Calculated properties

* ReMn2AlC(100) (P4/mmm, #123): DFT-r2SCAN surface energy 1.89 J/m²
* NbV5In2(100) (P-4m2, #115): DFT-r2SCAN surface energy 1.87 J/m²
* CoPd5Ge2Si(011) (Amm2, #38): DFT-r2SCAN surface energy 1.38 J/m²
* NaAgF2(10-13) (P6_3/mmc, #194): DFT-r2SCAN surface energy 0.55 J/m²
* SrPtAl (P-6m2), (10-11) surface: DFT-r2SCAN surface energy 0.80 J/m²
* K2V2S5(10-1) (C2/c, #15): r2SCAN+rVV10 surface energy 0.24 J/m²
* Cs7Sn7SbSe12(11-20) (R3, #146): r2SCAN+rVV10 surface energy 0.18 J/m²
* Co4NiRh(10-10) (P-6, #174): DFT-r2SCAN surface energy 2.46 J/m²